RPBE on rescaled r²SCAN geometries predicts that one P atom captured by the C monovacancy in WC (P6̄m2) (remark: not checked against measurements; the small cell strains the interstitial, raising its energy) has a log₁₀ cv for 50% P trapping at 100 °C (cv in vacancies per host atom) of -93.7, a log₁₀ cv for 50% P trapping at 400 °C (cv in vacancies per host atom) of -51.7 and a log₁₀ cv for 50% P trapping at 800 °C (cv in vacancies per host atom) of -32.2.
LC-ωPBE-D3(BJ)/SMD//B3LYP-D4 gives scission of the Ge–O linkage in Ge(GeH₃)₃–OGeH₃ (cluster representing the native oxide on Ge) by H₃PO₄ in water (3 extra explicit H2O, [etchant] = 1 M, associative pathway) (remark: this method missed its lab check) a relative Gibbs energy of the pre-reactive complex (25 °C, separated reactants as zero) of 3.6 kJ mol⁻¹, a ΔG_TS1 relative to the sum of the isolated reactants (Ge–O bond making, T = 25 °C) of 52.8 kJ mol⁻¹, a ΔG(INT) vs. separated reactants (adduct, 25 °C) of 20.4 kJ mol⁻¹ and a relative Gibbs energy of the post-reaction complex (25 °C, separated reactants as zero) of -6.8 kJ mol⁻¹.
r²SCAN+rVV10 gives a surface O atom (bonded to 3 Zr, and to Ta of the adsorbate; 0.8 Å below the adsorbate-free surface's top heavy atom) beside the adsorbed product of the step O-H* + TaCl5 → O-TaCl4* + HCl on hydroxylated m-ZrO₂(1̄11) at a bridging OH coverage of 4.5 nm⁻² (adsorbate coverage of 0.75 per nm²) (remark: the product may have lower forms) a minimum bond distance r_min(O–Zr) of 2.17 Å, a longest O-Zr bond distance of 2.58 Å and an O–Ta bond length to the adsorbate of 2.00 Å.
RPBE//r²SCAN+rVV10 gives the reaction H2(g) + Cl* → H* + HCl(g) (exchange with a surface group; the molecule's H atom bonds to the surface group's Cl atom, and the rest of the molecule stays on the surface) at a surface In atom on otherwise H-terminated InN(0001) (H coverage of 3/4 monolayer, adjacent In-H group, surface supercell of 1.30 nm²) (remark: not checked against measurements) a binding energy before reaction (negative if bound) of 0.00 eV and a net reaction energy including product desorption, from separated reactants to separated products of 1.12 eV.
HSE06 on r²SCAN geometries gives an O atom (bonded to 3 Ga; 2.94 Å from the defect) at interstitial H (charge -1; as a hydroxyl; nearest metals Ga at 2.4 Å, Ga at 2.5 Å, Ga at 2.7 Å, Ga at 2.9 Å and Ga at 3.2 Å) in amorphous Ga2O3 (remark: such values missed their lab check; a learned potential made the glass; metals trap two of the electrons; includes a lasting rearrangement of the glass) a ¹⁷O C_Q of 6.39 MHz.
PBEsol on HSE06 geometries gives a V_N-Zr_Al pair in AlN (charge -1, spin 1/2, about Cs symmetry, nucleus: Al with 4 N at 1.87 to 1.90 Å, 3.32 Å from the atom with the most spin, mean of 2 alike) (remark: the isotropic part lacks core polarization) an isotropic hyperfine parameter a for ²⁷Al of 8.94 MHz and an axial part b of the aluminum-27 hyperfine interaction (A∥ = A_iso + 2b) of 0.77 MHz.
HSE06 on r²SCAN geometries gives an H atom (neighbours Ga at 1.55 Å (which has 3 O); nearest O at 2.32 and 2.51 Å) at interstitial H (charge -1; as H on metal; nearest metals Ga at 1.6 Å, Zn at 2.3 Å, Zn at 2.4 Å, Ga at 2.7 Å and Zn at 3.1 Å) in amorphous In-Ga-Zn-O (In:Ga:Zn = 1:3:2) (remark: such values missed their lab check, which had only other elements; a learned potential made the glass; usually not the lowest form at this charge) a ²H quadrupole coupling constant C_Q of 0.077 MHz and an electric field gradient asymmetry parameter of 0.03.
HISS predicts that a Si vacancy near the interface of nitrided SiO₂ on the polar faces of 4H-SiC (1.3 Å into the 4H-SiC from interface 2, the C face, (000-1), of 4H-SiC against nitrided SiO2, at a site bonded to 2 C + 2 N) (remark: one site in one model; includes a wider rearrangement of the stack; the same calculation in HSE06 missed its lab check) has an effective correlation energy U for defect charge q = -1 of 1.02 eV, an effective correlation energy U for defect charge q = -2 of 0.20 eV and an effective correlation energy U for defect charge q = -3 of 1.07 eV.
r²SCAN predicts that interstitial chromium (Crᵢ) diffusion in W (Pm3̄n) has a Bader charge on Cr at the saddle point of -0.10 e, a μ(Cr) at the transition state of 0 μ_B, a defect relaxation volume in the saddle-point configuration of 16.4 Å³ and a shortest Cr-W interatomic distance at the saddle point of 2.08 Å.
r²SCAN molecular dynamics gives the recoil ejection of AlH from the surface of (111)-oriented aluminum with 14.5 × 10¹⁴ hydrogen atoms/cm² added to its bare surface (recoil: 4.146 eV to whole AlH, direction: outward normal, Al-H bonds to surface: 3, depth of group's Al below highest atom: 1.58 Å, cell: 0.83 nm², temperature: 0 K, one trajectory) a potential energy change at 116.72 fs of 2.97 eV and a potential energy change at 141.55 fs of 3.14 eV.
rev-vdW-DF2 gives gaseous Fe2(C4H8S2)(CO)6 (C4H8S2 has SMILES CCC([S-])C[S-]) (from the crystal with space group P-1, 4 formula units per primitive cell, an ordered model of a disordered crystal) a total dipole moment μ_tot of 4.82 D, a mean Fe-C bond length of 1.772 Å, a mean Fe-S bond length of 2.242 Å and a ⟨d(Fe–Fe)⟩ for bridged pairs of 2.507 Å.
rev-vdW-DF2//r²SCAN+rVV10 gives the reaction Sn* + 4 F* + 3 CF3COOH(g) → Sn vacancy + SnF(CF3COO)3(g) + 3 HF(g) at a top Sn atom (originally bonded to 6 F) on (001) facet of SnF₄ (1.65 nm² slab cell) (remark: r2SCAN+rVV10 missed its lab check on which materials etch) an overall ΔE per removed atom of 3.05 eV.
r²SCAN ΔSCF on r²SCAN+rVV10 geometries predicts that an F atom (in F2N; bonded to N; F-N 1.44 Å) of reacted NF3 (split into F2N (on N) and F (on Hf)) on aminated monoclinic HfO2(001), with 3.8 bridging NH2 and 3.8 bridging OH per nm² (coverage 0.95 per nm²) (remark: not checked against measurements; the surface is metastable, as it has a lower form; other products may be lower; less sure, as electrons probably drifted into a level that the hole pulls down) has a ΔBE(F 1s) vs. F bonded to N in NF₃(g) of -3.60 eV and a final-state relaxation contribution to the F 1s chemical shift from fluorine bonded to nitrogen in the free NF₃ molecule of -2.07 eV.
ωB97X-D3(BJ) predicts that gaseous P(NHMe)3⁺ (doublet, cation of: tris(methylamino)phosphine) has a net atomic charge of phosphorus in the Hirshfeld scheme of 0.45 e, a least positive Hirshfeld charge on one methylamido ligand of 0.17 e, a most positive Hirshfeld charge on one methylamido ligand of 0.19 e, a net Hirshfeld spin population at the P site of 0.49, a lowest Hirshfeld spin population on one methylamido ligand of 0.15 and a highest Hirshfeld spin population on one methylamido ligand of 0.19.
LAK on r²SCAN geometries predicts that heavily Ge-doped AlN (P6₃mc) at a doping level of 6.7×10²⁰ cm⁻³ (1.39% of Al replaced) (periodic charge-neutral doping, pristine r2SCAN lattice constants, SOC not included) (remark: not checked against measurements; one dopant per cell can't show mixed charge states) has a number of free carriers per dopant atom in the host bands of 0.00.
PBEsol ΔSCF on r²SCAN+rVV10 geometries predicts that a Cl atom (in Cl4Ta; bonded to Ta) of the adsorbed product of the step TaCl5 → TaCl4* + Cl* on uncovered (111) face of copper (adsorbate coverage of 1.14 per nm²) (remark: not checked against measurements; the product may have lower forms) has a ΔEB(Cl 2p3/2) + Φ(adsorbate-free surface), relative to the average over 5 Cl bonded to Ta in gaseous TaCl₅ of -2.35 eV.